Within optB88-vdW//rev-vdW-DF2, the reaction Ru(Me-amd)2(CO)2(g) + 2 Al(CH3)3(g) → Ru(s) + 2 Al(Me-amd)(CH3)2(g) + C2H6(g) + 2 CO(g) (Me-amd: N,N'-dimethylacetamidinate) (remark: this method missed its lab check, putting depositions too far uphill) is found to have an electronic energy of reaction of -1.76 eV, a Gibbs free energy change at 200 °C for gaseous reactants and products each at 1 bar of -2.92 eV, a Gibbs free energy change at 300 °C for gaseous reactants and products each at 1 bar of -3.16 eV and a Gibbs free energy change at 400 °C for gaseous reactants and products each at 1 bar of -3.39 eV.

the overall reaction Mo(PF3)6 (g) + Si2H6 (g) → MoSi2 (s) + 6PF3 (g) + 3H2 (g) was studied in optB88-vdW//rev-vdW-DF2 (remark: this method missed its lab check, putting depositions too far uphill), where its electronic energy of reaction equals 1.65 eV, its Gibbs free energy change at 200 °C for gaseous reactants and products each at 1 bar equals -3.69 eV, its Gibbs free energy change at 300 °C for gaseous reactants and products each at 1 bar equals -4.69 eV and its Gibbs free energy change at 400 °C for gaseous reactants and products each at 1 bar equals -5.68 eV.

the reaction 3 MoO2F2(g) + 4 CH3CH2OH(g) → Mo(s) + 2 MoOF3(g) + 8 CO(g) + 12 H2(g) was studied in r2SCAN+rVV10//rev-vdW-DF2 (remark: this method missed its lab check, putting depositions too far uphill), where its electronic energy of reaction equals 17.95 eV, its Gibbs free energy change at 200 °C for gaseous reactants and products each at 1 bar equals 5.44 eV, its Gibbs free energy change at 300 °C for gaseous reactants and products each at 1 bar equals 3.42 eV and its Gibbs free energy change at 400 °C for gaseous reactants and products each at 1 bar equals 1.38 eV.

the reaction Co(CO)3(NO)(g) + Si2H6(g) → CoSi2(s) + 3 CO(g) + 1/2 H2(g) + NH3(g) + H2O(g) was studied in r2SCAN+rVV10//rev-vdW-DF2 (remark: this method missed its lab check, putting depositions too far uphill), where its electronic energy of reaction equals -2.59 eV, its Gibbs free energy change at 200 °C for gaseous reactants and products each at 1 bar equals -4.44 eV, its Gibbs free energy change at 300 °C for gaseous reactants and products each at 1 bar equals -4.86 eV and its Gibbs free energy change at 400 °C for gaseous reactants and products each at 1 bar equals -5.27 eV.

Within rev-vdW-DF2, the reaction Ir(MeCp)(chd)(g) → Ir(s) + chd(g) + 17/18 cyclo[C(CH2)CHCHCHCH](g) + 1/3 CH4(g) (chd: 1,3-cyclohexadiene) (remark: this method missed its lab check, putting depositions too far uphill) is found to have an electronic energy of reaction of 0.38 eV, a Gibbs free energy change at 200 °C for gaseous reactants and products each at 1 bar of -0.77 eV, a Gibbs free energy change at 300 °C for gaseous reactants and products each at 1 bar of -0.99 eV and a Gibbs free energy change at 400 °C for gaseous reactants and products each at 1 bar of -1.21 eV.

Within r2SCAN+rVV10//rev-vdW-DF2, TiBr4(g) + 8 SiH3Cl(g) → TiSi2(s) + 2 SiBr2(g) + 4 SiCl2(g) + 12 H2(g) (remark: this method missed its lab check, putting depositions too far uphill) is found to have an electronic energy of reaction of 9.91 eV, a Gibbs free energy change at 200 °C for gaseous reactants and products each at 1 bar of 4.02 eV, a Gibbs free energy change at 300 °C for gaseous reactants and products each at 1 bar of 2.93 eV and a Gibbs free energy change at 400 °C for gaseous reactants and products each at 1 bar of 1.83 eV.

Within rev-vdW-DF2, the reaction Ta(CH3O)5(g) + Si2Cl6(g) → TaSi2(s) + 5 CO(g) + 9/2 H2(g) + 6 HCl(g) (remark: this method missed its lab check, putting depositions too far uphill) is found to have an electronic energy of reaction of 14.70 eV, a Gibbs free energy change at 200 °C for gaseous reactants and products each at 1 bar of 4.25 eV, a Gibbs free energy change at 300 °C for gaseous reactants and products each at 1 bar of 2.46 eV and a Gibbs free energy change at 400 °C for gaseous reactants and products each at 1 bar of 0.67 eV.

Within optB88-vdW//rev-vdW-DF2, the reaction Rh(EtCp)(CO)2(g) + 41/2 O3(g) → Rh(s) + 9 CO2(g) + 41/2 O2(g) + 9/2 H2O(g) (remark: this method missed its lab check, putting depositions too far uphill) is found to have an electronic energy of reaction of -71.05 eV, a Gibbs free energy change at 200 °C for gaseous reactants and products each at 1 bar of -79.09 eV, a Gibbs free energy change at 300 °C for gaseous reactants and products each at 1 bar of -80.84 eV and a Gibbs free energy change at 400 °C for gaseous reactants and products each at 1 bar of -82.55 eV.

the reaction Ni(acac)2(g) + 2 SiH3N(CH3)2(g) → NiSi2(s) + 2 CH3NCH2(g) + 3 C2H2(g) + 4 CO(g) + 8 H2(g) (acac: acetylacetonate) was studied in r2SCAN+rVV10//rev-vdW-DF2 (remark: this method missed its lab check, putting depositions too far uphill), where its electronic energy of reaction equals 16.44 eV, its Gibbs free energy change at 200 °C for gaseous reactants and products each at 1 bar equals 5.23 eV, its Gibbs free energy change at 300 °C for gaseous reactants and products each at 1 bar equals 3.29 eV and its Gibbs free energy change at 400 °C for gaseous reactants and products each at 1 bar equals 1.33 eV.

the reaction W((CH3)3CN)2(N(CH3)2)2(g) + 5 SiH2Cl2(g) → WSi2(s) + 2 CH3C(CH2)CH3(g) + 2 CH3NCH2(g) + 3 SiCl2(g) + 2 H2(g) + 4 HCl(g) + 2 NH3(g) was studied in rev-vdW-DF2 (remark: this method missed its lab check, putting depositions too far uphill), where its electronic energy of reaction equals 8.70 eV, its Gibbs free energy change at 200 °C for gaseous reactants and products each at 1 bar equals 2.02 eV, its Gibbs free energy change at 300 °C for gaseous reactants and products each at 1 bar equals 0.73 eV and its Gibbs free energy change at 400 °C for gaseous reactants and products each at 1 bar equals -0.56 eV.

Within optB88-vdW//rev-vdW-DF2, the reaction Co(Me-amd)2(g) → Co(s) + 2 CH3CN(g) + C2H4(g) + 2 HCN(g) + 3 H2(g) (Me-amd: N,N'-dimethylacetamidinate) (remark: this method missed its lab check, putting depositions too far uphill) is found to have an electronic energy of reaction of 4.74 eV, a Gibbs free energy change at 200 °C for gaseous reactants and products each at 1 bar of -0.88 eV, a Gibbs free energy change at 300 °C for gaseous reactants and products each at 1 bar of -1.85 eV and a Gibbs free energy change at 400 °C for gaseous reactants and products each at 1 bar of -2.82 eV.

Within optB88-vdW//rev-vdW-DF2, the reaction 5/4 [Al(N(CH3)2)3]2(g) + NiCp(NO)(g) + 1/10 H2(g) → NiAl(s) + 1/2 Al(N(CH3)2)3(g) + AlCp(g) + 3/5 HN(CH3)2(g) + 27/5 CH3NCH2(g) + NH3(g) + H2O(g) (remark: this method missed its lab check, putting depositions too far uphill) is found to have an electronic energy of reaction of 7.02 eV, a Gibbs free energy change at 200 °C for gaseous reactants and products each at 1 bar of 0.67 eV, a Gibbs free energy change at 300 °C for gaseous reactants and products each at 1 bar of -0.54 eV and a Gibbs free energy change at 400 °C for gaseous reactants and products each at 1 bar of -1.73 eV.

Within rev-vdW-DF2, the reaction 6 Mo(s) + AlH3(N(CH3)3)(g) → 3 Mo2C(s) + AlN(s) + 6 H2(g) (remark: this method missed its lab check, putting depositions too far uphill) is found to have an electronic energy of reaction of -3.46 eV, a Gibbs free energy change at 200 °C for gaseous reactants and products each at 1 bar of -7.13 eV, a Gibbs free energy change at 300 °C for gaseous reactants and products each at 1 bar of -7.68 eV and a Gibbs free energy change at 400 °C for gaseous reactants and products each at 1 bar of -8.24 eV.

Within r2SCAN+rVV10//rev-vdW-DF2, the reaction 5/2 [Al(CH3)2Cl]2(g) + 1/2 [RhCl3]2(g) + 3 H2(g) → RhAl(s) + 4 Al(CH3)Cl2(g) + 6 CH4(g) (remark: this method missed its lab check, putting depositions too far uphill) is found to have an electronic energy of reaction of -7.66 eV, a Gibbs free energy change at 200 °C for gaseous reactants and products each at 1 bar of -9.87 eV, a Gibbs free energy change at 300 °C for gaseous reactants and products each at 1 bar of -10.38 eV and a Gibbs free energy change at 400 °C for gaseous reactants and products each at 1 bar of -10.87 eV.

the reaction 2 Ni(CH2CHCH2)2(g) + SiH3CH3(g) → Ni2Si(s) + 7/2 CH3CHCH2(g) + 1/2 CH2CCH2(g) + CH3(g) was studied in rev-vdW-DF2 (remark: this method missed its lab check, putting depositions too far uphill), where its electronic energy of reaction equals -1.97 eV, its Gibbs free energy change at 200 °C for gaseous reactants and products each at 1 bar equals -3.55 eV, its Gibbs free energy change at 300 °C for gaseous reactants and products each at 1 bar equals -3.90 eV and its Gibbs free energy change at 400 °C for gaseous reactants and products each at 1 bar equals -4.24 eV.

Within RPBE//rev-vdW-DF2, the reaction 5/4 Mo3Si(s) + MoF5(g) → 19/4 Mo(s) + 5/4 SiF4(g) (remark: this method missed its lab check, putting depositions too far uphill) is found to have an electronic energy of reaction of -3.56 eV, a Gibbs free energy change at 200 °C for gaseous reactants and products each at 1 bar of -3.46 eV, a Gibbs free energy change at 300 °C for gaseous reactants and products each at 1 bar of -3.45 eV and a Gibbs free energy change at 400 °C for gaseous reactants and products each at 1 bar of -3.43 eV.

the reaction 2 Ru(dmbd)(CO)3(g) + 3 SiH3N(CH3)2(g) → Ru2Si3(s) + 3 CH3NCH2(g) + 6 C2H2(g) + 6 CO(g) + 10 H2(g) (dmbd: 2,3-dimethylbutadiene) was studied in RPBE//rev-vdW-DF2 (remark: this method missed its lab check, putting depositions too far uphill), where its electronic energy of reaction equals 19.72 eV, its Gibbs free energy change at 200 °C for gaseous reactants and products each at 1 bar equals 4.16 eV, its Gibbs free energy change at 300 °C for gaseous reactants and products each at 1 bar equals 1.42 eV and its Gibbs free energy change at 400 °C for gaseous reactants and products each at 1 bar equals -1.33 eV.

Within r2SCAN+rVV10//rev-vdW-DF2, the reaction Ni(CH2CHCH2)2(g) + 3 Al(CH3)3(g) → NiAl3(s) + 15/2 C2H2(g) + 11 H2(g) (remark: this method missed its lab check, putting depositions too far uphill) is found to have an electronic energy of reaction of 20.59 eV, a Gibbs free energy change at 200 °C for gaseous reactants and products each at 1 bar of 9.99 eV, a Gibbs free energy change at 300 °C for gaseous reactants and products each at 1 bar of 8.25 eV and a Gibbs free energy change at 400 °C for gaseous reactants and products each at 1 bar of 6.49 eV.

the reaction NbH3Cp2(g) + 8 SiH3Cl(g) → NbSi2(s) + 2 cyclo[CH(SiH3)CHCHCHCH](g) + 4 SiCl2(g) + 21/2 H2(g) was studied in optB88-vdW//rev-vdW-DF2 (remark: this method missed its lab check, putting depositions too far uphill), where its electronic energy of reaction equals 4.83 eV, its Gibbs free energy change at 200 °C for gaseous reactants and products each at 1 bar equals -0.14 eV, its Gibbs free energy change at 300 °C for gaseous reactants and products each at 1 bar equals -1.06 eV and its Gibbs free energy change at 400 °C for gaseous reactants and products each at 1 bar equals -2.00 eV.

Within rev-vdW-DF2, the reaction 21/13 Al3Ta(s) + Al(C2H5)3(g) → 19/13 Al4C3(s) + 21/13 TaC(s) + 15/2 H2(g) (remark: this method missed its lab check, putting depositions too far uphill) is found to have an electronic energy of reaction of -0.41 eV, a Gibbs free energy change at 200 °C for gaseous reactants and products each at 1 bar of -5.11 eV, a Gibbs free energy change at 300 °C for gaseous reactants and products each at 1 bar of -5.76 eV and a Gibbs free energy change at 400 °C for gaseous reactants and products each at 1 bar of -6.42 eV.

the reaction 12/13 Al3Ta(s) + AlH3(N(CH3)3)(g) → 9/13 Al4C3(s) + AlN(s) + 12/13 TaC(s) + 6 H2(g) was studied in RPBE//rev-vdW-DF2 (remark: this method missed its lab check, putting depositions too far uphill), where its electronic energy of reaction equals -1.43 eV, its Gibbs free energy change at 200 °C for gaseous reactants and products each at 1 bar equals -5.05 eV, its Gibbs free energy change at 300 °C for gaseous reactants and products each at 1 bar equals -5.58 eV and its Gibbs free energy change at 400 °C for gaseous reactants and products each at 1 bar equals -6.13 eV.

Within RPBE//rev-vdW-DF2, the reaction 4 CuAl2(s) + AlH3(N(CH3)3)(g) → Al4C3(s) + 4 CuAl(s) + AlN(s) + 6 H2(g) (remark: this method missed its lab check, putting depositions too far uphill) is found to have an electronic energy of reaction of -1.53 eV, a Gibbs free energy change at 200 °C for gaseous reactants and products each at 1 bar of -4.92 eV, a Gibbs free energy change at 300 °C for gaseous reactants and products each at 1 bar of -5.40 eV and a Gibbs free energy change at 400 °C for gaseous reactants and products each at 1 bar of -5.91 eV.